First-principles data

## hexagonal Ge2Sb2Te5 (space group P-3m1), -1% uniaxial strain along [1-100]
rev-vdW-DF2 results
strain energy E$_{s}$: 0.444 meV/atom
longitudinal stress in uniaxial tension (+) or compression (−): -0.645 GPa

## GaInAg$_{2}$Te$_{4}$ (space group Ama2, no. 40), -1% biaxial strain in the (001) plane
PET-OMAD-S (machine-learned potential) results
strain energy E$_{s}$: 0.780 meV/atom
average in-plane normal stress (+ tensile, − compressive): -0.389 GPa

## PbMg$_{7}$Se$_{6}$Te$_{2}$ (space group Amm2, no. 38), -1.2% uniaxial strain along [001]
PET-MAD-S 1.6 (machine-learned potential) results
strain energy E$_{s}$: 0.273 meV/atom
longitudinal stress in uniaxial tension (+) or compression (−): -0.254 GPa

## alpha-Si3N4 (space group P31c), -0.5% biaxial strain in the (11-20) plane
MACE-MPA-0 (machine-learned potential) results
strain energy E$_{s}$: 0.775 meV/atom
average in-plane normal stress (+ tensile, − compressive): -2.349 GPa

## FeCoPtNi (space group Pmmm), +1.8% shear strain between [001] and [010]
PET-OMat-S (machine-learned potential) results
strain energy E$_{s}$: 1.599 meV/atom
shear component of the stress tensor: 2.306 GPa

## TaTiGeSi$_{3}$ (space group C222, no. 21), -1.5% biaxial strain in the (010) plane
PET-OMat-S (machine-learned potential) results
strain energy E$_{s}$: 8.681 meV/atom
average in-plane normal stress (+ tensile, − compressive): -6.401 GPa

## Al$_{3}$AgLi$_{2}$O$_{6}$ (space group C2/m, no. 12), -0.8% biaxial strain in the (001) plane
MACE-MPA-0 (machine-learned potential) results
strain energy E$_{s}$: 0.941 meV/atom
average in-plane normal stress (+ tensile, − compressive): -2.029 GPa

## CdHgO2 (space group P4/mmm), +2.4% biaxial strain in the (001) plane, other dimensions held
MACE-MPA-0 (machine-learned potential) results
strain energy E$_{s}$: 12.04 meV/atom
average in-plane normal stress (+ tensile, − compressive): 5.265 GPa

## InAl$_{2}$N$_{3}$ (space group P$\bar{3}$m1, no. 164), +1% biaxial strain in the (0001) plane
PET-OMat-S (machine-learned potential) results
strain energy E$_{s}$: 3.358 meV/atom
average in-plane normal stress (+ tensile, − compressive): 5.396 GPa

## Sn$_{2}$TiS$_{6}$, two-dimensional structure, +1.5% biaxial strain in its plane
LDA results
strain energy E$_{s}$: 4.306 meV/atom
mean in-plane 2D stress (positive = tensile): 1.282 N/m

## CaKCO$_{3}$F (space group P$\bar{6}$m2, no. 187), -1% biaxial strain in the (0001) plane
PET-MAD-S 1.6 (machine-learned potential) results
strain energy E$_{s}$: 1.227 meV/atom
average in-plane normal stress (+ tensile, − compressive): -1.423 GPa

## Al$_{7}$GaN$_{8}$ (space group P3m1, no. 156), -2.25% biaxial strain in the (0001) plane
SevenNet-l3i5 (machine-learned potential) results
strain energy E$_{s}$: 15.65 meV/atom
average in-plane normal stress (+ tensile, − compressive): -10.78 GPa

## Zn$_{2}$Mg$_{3}$O$_{5}$ (space group C2/m, no. 12), -1.6% biaxial strain in the (001) plane
PBE+D4 results
strain energy E$_{s}$: 4.953 meV/atom
average in-plane normal stress (+ tensile, − compressive): -5.224 GPa

## wurtzite ZnS (space group P6$_{3}$mc, no. 186), -0.75% biaxial strain in the (10-10) plane
PET-MAD-S 1.6 (machine-learned potential) results
strain energy E$_{s}$: 0.866 meV/atom
average in-plane normal stress (+ tensile, − compressive): -0.983 GPa

## gray antimony (Sb), -1% biaxial strain in the (0001) plane
PBEsol results
strain energy E$_{s}$: 1.979 meV/atom
average in-plane normal stress (+ tensile, − compressive): -0.993 GPa

## cubic TiSrO$_{3}$, +2% biaxial strain in the (001) plane
PBE results
strain energy E$_{s}$: 10.15 meV/atom
average in-plane normal stress (+ tensile, − compressive): 6.255 GPa

## Zr$_{2}$Te$_{3}$ (space group R$\bar{3}$, no. 148), +0.5% uniaxial strain along [0001]
MACE-MPA-0 (machine-learned potential) results
strain energy E$_{s}$: 0.126 meV/atom
longitudinal stress in uniaxial tension (+) or compression (−): 0.283 GPa

## In$_{5}$PAs$_{2}$Sb$_{2}$ (space group Imm2, no. 44), +3% biaxial strain in the (001) plane
MACE-MPA-0+D3(BJ) (machine-learned potential) results
strain energy E$_{s}$: 7.756 meV/atom
average in-plane normal stress (+ tensile, − compressive): 1.356 GPa

## wurtzite GaN (space group P6$_{3}$mc, no. 186), +4.5% biaxial strain in the (0001) plane, other dimensions held
MACE-MPA-0 (machine-learned potential) results
strain energy E$_{s}$: 54.81 meV/atom
average in-plane normal stress (+ tensile, − compressive): 14.73 GPa

## tetragonal BaTiO3 (space group P4mm), +2.4% biaxial strain in the (100) plane
PET-OMAD-S (machine-learned potential) results
strain energy E$_{s}$: 8.875 meV/atom
average in-plane normal stress (+ tensile, − compressive): 4.386 GPa

## Cu$_{2}$SrAs$_{2}$ (space group P$\bar{3}$m1, no. 164), -2.4% biaxial strain in the (0001) plane
CHGNet 0.3.0 (machine-learned potential) results
strain energy E$_{s}$: 3.453 meV/atom
average in-plane normal stress (+ tensile, − compressive): -0.935 GPa

## AlGaAs$_{2}$ (space group C222, no. 21), +3% biaxial strain in the (010) plane, other dimensions held
PBE results
strain energy E$_{s}$: 18.26 meV/atom
average in-plane normal stress (+ tensile, − compressive): 3.871 GPa

## Mo$_{2}$SSe$_{2}$Te (space group P3m1, no. 156), +2.25% shear strain between [11-20] and [0001]
MACE-MPA-0+D3(BJ) (machine-learned potential) results
strain energy E$_{s}$: 0.196 meV/atom
shear component of the stress tensor: 0.137 GPa

## TiTa (space group Cmmm), +1% biaxial strain in the (010) plane
EAM (force field) results
strain energy E$_{s}$: 2.605 meV/atom
average in-plane normal stress (+ tensile, − compressive): 2.289 GPa

## Si$_{2}$CGe (space group P$\bar{4}$m2, no. 115), -2% biaxial strain in the (001) plane
PET-OMAD-S (machine-learned potential) results
strain energy E$_{s}$: 6.636 meV/atom
average in-plane normal stress (+ tensile, − compressive): -3.528 GPa

## InSe, two-dimensional structure, +0.5% biaxial strain in its plane
AM05 results
strain energy E$_{s}$: 0.352 meV/atom
mean in-plane 2D stress (positive = tensile): 0.306 N/m

## MgSiO$_{3}$ (space group R32, no. 155), +2.4% uniaxial strain along [1-100], other dimensions held
rigid-ion Morse (force field) results
strain energy E$_{s}$: 5.087 meV/atom
longitudinal stress in uniaxial tension (+) or compression (−): 7.153 GPa

## SnGeSi2O8 (space group C2), +1.5% biaxial strain in the (001) plane
LDA results
remark: doubtful: it includes the strain energy of another functional's geometry
strain energy E$_{s}$: 6.598 meV/atom

## Hf$_{4}$CP$_{4}$ (space group I4/mmm, no. 139), -2.4% biaxial strain in the (001) plane
PET-OMat-S (machine-learned potential) results
strain energy E$_{s}$: 14.37 meV/atom
average in-plane normal stress (+ tensile, − compressive): -4.206 GPa

## ZrGeO$_{4}$ (space group I$\bar{4}$m2, no. 119), +3% biaxial strain in the (110) plane, other dimensions held
rigid-ion Morse (force field) results
remark: doubtful: it relaxed to a cell whose proportions differ from the given one's by over 8%
strain energy E$_{s}$: 29.90 meV/atom
average in-plane normal stress (+ tensile, − compressive): 12.15 GPa

## rhombohedral Al$_{4}$C$_{3}$, +3% uniaxial strain along [0001], other dimensions held
MACE-MPA-0 (machine-learned potential) results
strain energy E$_{s}$: 9.264 meV/atom
longitudinal stress in uniaxial tension (+) or compression (−): 8.038 GPa

## cubic CdTe, -1.2% biaxial strain in the (001) plane
PET-OMAD-S (machine-learned potential) results
strain energy E$_{s}$: 1.255 meV/atom
average in-plane normal stress (+ tensile, − compressive): -0.484 GPa